{"compound": "a-In-Ga-O (cation ratio In:Ga = 1:1)", "system": "O atom (bonded to 2 In and 1 Ga; 2.79 Å from the defect) at interstitial H (charge -1; as H on metal; nearest metals In at 1.7 Å, Ga at 2.7 Å, In at 2.8 Å, Ga at 2.8 Å and Ga at 3.4 Å)", "method": "r2SCAN", "remark": "such values missed their lab check; a learned potential made the glass; usually not the lowest form at this charge", "¹⁷O quadrupole coupling constant (C_Q) [MHz]": 4.97, "electric field gradient asymmetry parameter": 0.45}
{"compound": "a-Ga-Zn-O (cation ratio Ga:Zn = 1:2)", "system": "O atom (bonded to 2 Ga and 1 Zn; 3.42 Å from the defect) at an O vacancy (charge +2; the missing O was bonded to 3 Zn; nearest metals Zn at 1.8 Å, Zn at 1.9 Å, Ga at 3.0 Å, Ga at 3.1 Å and Ga at 3.2 Å)", "method": "LAK on r²SCAN geometries", "remark": "such values missed their lab check; a learned potential made the glass; includes a lasting rearrangement of the glass", "¹⁷O quadrupole coupling constant (C_Q) [MHz]": 4.78}
{"compound": "a-In-Ga-O (cation ratio In:Ga = 1:5)", "system": "O atom (bonded to 3 Ga; 3.78 Å from the defect) at interstitial H (charge -1; as a hydroxyl; nearest metals Ga at 2.4 Å, Ga at 2.5 Å, Ga at 2.5 Å, Ga at 2.7 Å and Ga at 2.8 Å)", "method": "HSE06 on r²SCAN geometries", "remark": "such values missed their lab check; a learned potential made the glass; metals trap two of the electrons, and in HSE06 such forms are almost never as stable as charge +1", "¹⁷O quadrupole coupling constant (C_Q) [MHz]": 6.27}
{"compound": "a-Ga-Zn-O (cation ratio Ga:Zn = 2:1)", "system": "O atom (bonded to 1 Ga and 2 Zn; 3.18 Å from the defect) at an O vacancy holding two H (charge +2; as one H on metal and a hydroxyl; the missing O was bonded to 2 Ga and 1 Zn; nearest metals Zn at 1.7 Å, Ga at 1.8 Å, Ga at 3.1 Å, Ga at 3.3 Å and Ga at 3.3 Å)", "method": "LAK on r²SCAN geometries", "remark": "such values missed their lab check; a learned potential made the glass; includes a lasting rearrangement of the glass", "¹⁷O quadrupole coupling constant (C_Q) [MHz]": -3.34}
{"compound": "a-Ga-Zn-O (cation ratio Ga:Zn = 1:5)", "system": "O atom (bonded to 1 Ga and 3 Zn at 1.85 to 2.09 Å), quenched, defect-free, sample ID 5", "method": "LAK on r²SCAN geometries", "remark": "such values missed their lab check; a learned potential made the glass; the sign means little, as η is near 1", "¹⁷O quadrupole coupling constant (C_Q) [MHz]": 2.66}
{"compound": "amorphous In-Ga-Zn-O (In:Ga:Zn = 3:2:1)", "system": "O atom (bonded to 2 In, 1 Ga and 1 Zn; 2.85 Å from the defect) at an O vacancy (charge +2; the missing O was bonded to 1 In, 1 Ga and 1 Zn; nearest metals In at 2.2 Å, Ga at 2.5 Å, Zn at 2.7 Å, Zn at 2.7 Å and In at 3.5 Å)", "method": "r2SCAN", "remark": "such values missed their lab check; a learned potential made the glass", "¹⁷O quadrupole coupling constant (C_Q) [MHz]": -3.98, "electric field gradient asymmetry parameter": 0.36}
{"compound": "amorphous In-Ga-Zn-O (In:Ga:Zn = 2:3:1)", "system": "O atom (bonded to 2 In and 1 Ga; 3.39 Å from the defect) at an O vacancy with one H 5.5 Å away (charge +1; as H on metal; the missing O was bonded to 1 In and 2 Ga; the metals nearest to the vacant site are Ga at 1.8 Å, Ga at 2.1 Å, In at 2.3 Å, Ga at 2.8 Å and Ga at 3.3 Å)", "method": "LAK on r²SCAN geometries", "remark": "such values missed their lab check; a learned potential made the glass", "¹⁷O quadrupole coupling constant (C_Q) [MHz]": 4.41}
{"compound": "a-In-Zn-O (cation ratio In:Zn = 1:1)", "system": "O atom (bonded to 2 In and 2 Zn; 2.97 Å from the defect) at an O vacancy (charge 0; the missing O was bonded to 1 In and 2 Zn; nearest metals In at 1.2 Å, Zn at 1.8 Å, Zn at 1.8 Å, In at 3.4 Å and Zn at 3.5 Å)", "method": "LAK on r²SCAN geometries", "remark": "such values missed their lab check; a learned potential made the glass; the sign means little, as η is near 1", "¹⁷O quadrupole coupling constant (C_Q) [MHz]": -1.89}
{"compound": "a-In-Zn-O (cation ratio In:Zn = 5:1)", "system": "O atom (bonded to 3 In and 1 Zn; 3.03 Å from the defect) at an O vacancy holding two H (charge 0; as two H on metals; the missing O was bonded to 3 In; nearest metals In at 1.8 Å, In at 2.3 Å, In at 2.4 Å, In at 3.1 Å and In at 3.3 Å)", "method": "r2SCAN", "remark": "such values missed their lab check; a learned potential made the glass", "¹⁷O quadrupole coupling constant (C_Q) [MHz]": 1.98, "electric field gradient asymmetry parameter": 0.87}
{"compound": "a-In-Ga-O (cation ratio In:Ga = 2:1)", "system": "O atom (bonded to 4 In; to 3 In without the defect; 3.92 Å from the defect) at an O vacancy (charge +2; the missing O was bonded to 3 In and 1 Ga; nearest metals Ga at 1.8 Å, In at 2.1 Å, In at 2.1 Å, In at 2.6 Å and Ga at 3.8 Å)", "method": "HSE06 on r²SCAN geometries", "remark": "such values missed their lab check; a learned potential made the glass; includes a lasting rearrangement of the glass", "¹⁷O quadrupole coupling constant (C_Q) [MHz]": 3.18}
{"compound": "amorphous In-Ga-Zn oxide (In:Ga:Zn = 1:1:4)", "system": "O atom (bonded to 1 In, 1 Ga and 1 Zn; to 1 In, 1 Ga and 2 Zn without the defect; 3.85 Å from the defect) at interstitial H (charge +1; as a hydroxyl; nearest metals Zn at 2.4 Å, Ga at 2.4 Å, Zn at 2.6 Å, In at 2.7 Å and Ga at 2.8 Å)", "method": "HSE06 on r²SCAN geometries", "remark": "such values missed their lab check; a learned potential made the glass; includes a lasting rearrangement of the glass", "¹⁷O quadrupole coupling constant (C_Q) [MHz]": 5.39}
{"compound": "amorphous In-Ga-Zn-O (In:Ga:Zn = 2:1:3)", "system": "O atom (bonded to 1 Ga and 3 Zn; 3.04 Å from the defect) at an O vacancy (charge 0; the missing O was bonded to 1 In and 2 Zn; nearest metals Zn at 1.2 Å, In at 1.8 Å, Zn at 2.5 Å, Zn at 3.3 Å and Zn at 3.3 Å)", "method": "r2SCAN", "remark": "such values missed their lab check; a learned potential made the glass", "¹⁷O quadrupole coupling constant (C_Q) [MHz]": -2.71, "electric field gradient asymmetry parameter": 0.52}
{"compound": "amorphous In-Ga-Zn-O (In:Ga:Zn = 10:1:1)", "system": "O atom (bonded to 4 In at 2.15 to 2.26 Å), quenched, defect-free, sample ID 5", "method": "r²SCAN with semicore states", "remark": "such values missed their lab check; a learned potential made the glass", "¹⁷O quadrupole coupling constant (C_Q) [MHz]": -1.36}
{"compound": "am-In2O3", "system": "O atom (bonded to 4 In; 3.95 Å from the defect) at interstitial H (charge +1; as a hydroxyl; nearest metals In at 2.4 Å, In at 2.7 Å, In at 2.8 Å, In at 2.9 Å and In at 3.7 Å)", "method": "r2SCAN", "remark": "such values missed their lab check; a learned potential made the glass", "¹⁷O quadrupole coupling constant (C_Q) [MHz]": 2.80, "electric field gradient asymmetry parameter": 0.67}
{"compound": "amorphous In-Zn oxide (In:Zn = 1:5)", "system": "O atom (bonded to 2 In and 2 Zn; 3.10 Å from the defect) at interstitial H (charge -1; as a hydroxyl; nearest metals Zn at 2.5 Å, Zn at 2.6 Å, Zn at 2.6 Å, Zn at 2.7 Å and In at 2.7 Å)", "method": "HSE06 on r²SCAN geometries", "remark": "such values missed their lab check; a learned potential made the glass; it may ionize in a larger cell; metals trap two of the electrons, and in HSE06 such forms are almost never as stable as charge +1; includes a lasting rearrangement of the glass", "¹⁷O quadrupole coupling constant (C_Q) [MHz]": 2.93}
{"compound": "amorphous In-Ga-Zn-O (In:Ga:Zn = 3:1:1)", "system": "O atom (bonded to 1 In and 2 Ga; 2.83 Å from the defect) at an O vacancy (charge +2; the missing O was bonded to 2 In and 1 Ga; nearest metals Ga at 1.8 Å, In at 2.0 Å, In at 2.5 Å, In at 3.4 Å and Zn at 3.5 Å)", "method": "LAK on r²SCAN geometries", "remark": "such values missed their lab check; a learned potential made the glass; includes a lasting rearrangement of the glass; the sign means little, as η is near 1", "¹⁷O quadrupole coupling constant (C_Q) [MHz]": -2.55}
{"compound": "a-In-Zn-O (cation ratio In:Zn = 2:1)", "system": "O atom (bonded to 2 In; to 2 In and 1 Zn without the defect; 1.55 Å from the defect) at an O vacancy holding two H (charge +2; as one H on metal and a hydroxyl; the missing O was bonded to 2 In and 2 Zn; nearest metals Zn at 2.2 Å, In at 2.2 Å, Zn at 2.3 Å, In at 2.6 Å and In at 2.9 Å)", "method": "HSE06 on r²SCAN geometries", "remark": "such values missed their lab check; a learned potential made the glass; includes a lasting rearrangement of the glass", "¹⁷O quadrupole coupling constant (C_Q) [MHz]": 4.75}
{"compound": "amorphous In-Zn oxide (In:Zn = 1:2)", "system": "O atom (bonded to 2 In and 2 Zn; to 2 In and 1 Zn without the defect; 3.73 Å from the defect) at an O vacancy holding one H (charge -1; as H on metal; the missing O was bonded to 2 In and 2 Zn; nearest metals In at 1.9 Å, Zn at 2.1 Å, Zn at 2.1 Å, In at 2.2 Å and Zn at 3.5 Å)", "method": "r2SCAN", "remark": "such values missed their lab check; a learned potential made the glass; it may ionize in a larger cell; metals trap two of the electrons, and in HSE06 such forms are almost never as stable as charge +1", "¹⁷O quadrupole coupling constant (C_Q) [MHz]": 2.77, "electric field gradient asymmetry parameter": 0.20}
{"compound": "amorphous In-Ga-Zn-O (In:Ga:Zn = 4:1:1)", "system": "O atom (bonded to 4 In; 3.28 Å from the defect) at an O vacancy holding one H (charge +1; as H on metal; the missing O was bonded to 4 In; nearest metals In at 2.1 Å, In at 2.3 Å, In at 2.5 Å, In at 2.6 Å and Ga at 3.3 Å)", "method": "LAK on r²SCAN geometries", "remark": "such values missed their lab check; a learned potential made the glass", "¹⁷O quadrupole coupling constant (C_Q) [MHz]": 2.75}
{"compound": "a-In-Zn-O (cation ratio In:Zn = 1:3)", "system": "O atom (of a hydroxyl; neighbours Zn at 2.03 Å (which has 5 O), In at 2.23 Å (5 O); H at 0.977 Å; 0.98 Å from the defect) at two interstitial H from a split H2 (charge 0; as one H on metal and a hydroxyl; the metals nearest to either H are Zn at 1.6 Å, Zn at 1.7 Å, Zn at 2.5 Å, Zn at 2.5 Å and In at 2.7 Å)", "method": "LAK on r²SCAN geometries", "remark": "such values missed their lab check; a learned potential made the glass; includes a lasting rearrangement of the glass", "¹⁷O quadrupole coupling constant (C_Q) [MHz]": -6.03, "electric field gradient asymmetry parameter": 0.28}
{"compound": "amorphous In-Ga-Zn-O (In:Ga:Zn = 1:1:2)", "system": "O atom (bonded to 2 In and 1 Zn; to 2 In and 2 Zn without the defect; 1.67 Å from the defect) at interstitial H (charge -1; as a hydroxyl; nearest metals Zn at 2.5 Å, Zn at 2.6 Å, Zn at 2.6 Å, Zn at 2.6 Å and In at 2.7 Å)", "method": "HSE06 on r²SCAN geometries", "remark": "such values missed their lab check; a learned potential made the glass; it may ionize in a larger cell; metals trap two of the electrons, and in HSE06 such forms are almost never as stable as charge +1; includes a lasting rearrangement of the glass", "¹⁷O quadrupole coupling constant (C_Q) [MHz]": 2.82}
{"compound": "amorphous In-Ga-Zn-O (In:Ga:Zn = 5:1:3)", "system": "O atom (bonded to 1 In, 1 Ga and 1 Zn; 2.66 Å from the defect) at interstitial H (charge -1; as H on metal; nearest metals Zn at 1.7 Å, In at 1.9 Å, Zn at 2.5 Å, Ga at 2.9 Å and In at 3.2 Å)", "method": "HSE06 on r²SCAN geometries", "remark": "such values missed their lab check; a learned potential made the glass; usually not the lowest form at this charge", "¹⁷O quadrupole coupling constant (C_Q) [MHz]": 5.37}
{"compound": "amorphous In-Ga-Zn-O (In:Ga:Zn = 5:1:6)", "system": "O atom (bonded to 2 In and 2 Zn at 2.00 to 2.34 Å), quenched, defect-free, sample ID 6", "method": "LAK on r²SCAN geometries", "remark": "such values missed their lab check; a learned potential made the glass; the sign means little, as η is near 1", "¹⁷O quadrupole coupling constant (C_Q) [MHz]": -2.51}
{"compound": "a-In-Ga-O (cation ratio In:Ga = 3:1)", "system": "O atom (bonded to 3 In and 1 Ga at 1.89 to 2.28 Å), quenched, defect-free, sample ID 6", "method": "LAK on r²SCAN geometries", "remark": "such values missed their lab check; a learned potential made the glass", "¹⁷O quadrupole coupling constant (C_Q) [MHz]": 1.52}